Calculated properties

With RPBE, we obtain for an orthorhombic AgPt4Tb(001) slab [Cmmm, orthorhombic] (slab: large) an adsorption energy of S by RPBE of -1.676 eV.

With RPBE, we obtain for γ′-AlCu3 an adsorption energy of S by RPBE of -0.953 eV.

With RPBE, we obtain for a tetragonal Rh4MgLa2Ge3(112) slab [P-4m2, tetragonal] (slab: large) an adsorption energy of S by RPBE of -1.803 eV.

Calculations on a rhombohedral Pd3Se2(01-12) slab [R32, rhombohedral] (slab: large) with RPBE yield an adsorption energy of S by RPBE of 0.14 eV.

Calculations on the (110) surface of Lu2NiAg [P4/mmm] (slab: large) with RPBE yield an adsorption energy of S by RPBE of -2.67 eV.

With RPBE, we obtain for LiRh3Zn4 [I4/mmm] (remark: −2.32 eV and −1.22 eV on other faces) an adsorption energy of S by RPBE of -0.99 eV.

With RPBE, we obtain for a TlSe-type In0.5Ga0.5Se(110) slab [I4/mcm, tetragonal] (remark: relaxed again to a volume 10% larger than its try's) an adsorption energy of S by RPBE of 0.87 eV and an adsorption energy of H less that of S by RPBE of 0.41 eV.

Calculations on an orthorhombic InAg3Sb2(310) slab [Cmcm, orthorhombic] with RPBE (remark: relaxed again to a volume 9% larger than its try's) yield an adsorption energy of S by RPBE of 0.05 eV.